Calculated properties

Crystal  Symmetry  Case  Method  Remark  Formation energy [eV/atom]
Mo-Sn-Ga compound Mo6SnGa  P4/mmm, No. 123  -  PET-MAD-S 1.6 (machine-learned potential)  -  0.2
Rb6O2ClBr  Cmmm  -  WC  doubtful: it includes the strain energy of another functional's geometry  -1.4
InGaSeTe  P-6m2  -  BEEF-vdW  -  -0.4
Pt-Ni-Ag-Ru compound Pt2Ni2AgRu3  I4mm, No. 107  -  LDA  doubtful: it includes the strain energy of another functional's geometry  0.2
Mg6FeCoC8  P-1  -  BEEF-vdW  doubtful: it includes the strain energy of another functional's geometry  0.2
CuAlS2  P42/m  -  r2SCAN  -  -0.8
barium zinc oxide (BaZn2O3)  Cmmm, No. 65  -  PBEsol  -  -1.7
Sr-La-Cu-Al compound SrLaCu2Al12  I4/mmm, No. 139  -  r2SCAN  -  -0.3
C20H10N4S2  P-1, No. 2  -  r²SCAN+D3(BJ)  doubtful: it includes the strain energy of another functional's geometry  0.0
barium magnesium antimonide (Ba2MgSb2)  P-3m1, No. 164  -  PBEsol  -  -0.7
magnesium zinc arsenide (Mg2ZnAs2)  Ibam, No. 72  -  PET-OMat-S (machine-learned potential)  -  -0.4
Ti-Rh compound Ti5Rh3  P4/mmm, No. 123  -  MACE-MPA-0 (machine-learned potential)  -  -0.7
Au8Al  C2/m  -  PET-OMat-S (machine-learned potential)  doubtful: it relaxed to a cell whose proportions differ from the given one's by over 8%  -0.1
Li2N2C2SO  Pm, No. 6  -  HSE06+D3(BJ)  doubtful: it includes the strain energy of another functional's geometry  -0.7
KMgSbBr2Cl4  C2, No. 5  -  r²SCAN+rVV10  -  -1.7
strontium lutetium indium telluride (Sr2LuInTe4)  Imma, No. 74  C2/m configuration, 62% heteroatomic pairs  PET-OMat-S (machine-learned potential)  -  -1.3
SbSe2  R-3m, No. 166  -  LDA  doubtful: it includes the strain energy of another functional's geometry  -0.2
SnCu2SbBi2  Cm, No. 8  -  BEEF-vdW  -  0.1
Sc-Zr compound ScZr5  Cm, No. 8  -  HSE06  -  0.0
Mg-Ag-Al compound Mg5Ag6Al  Immm, No. 71  -  HSE06  -  -0.2
Cu2HgGeS4  Ama2  -  r2SCAN  -  -0.3
calcium tin oxide (Ca4Sn3O10)  I4/mmm, No. 139  -  mBEEF  -  -2.5
Cr-Ni compound CrNi4  I4/m, No. 87  -  PBEsol  -  0.0
Cs4SrCaMg2Bi4  P1, No. 1  -  LDA  doubtful: it includes the strain energy of another functional's geometry  -0.7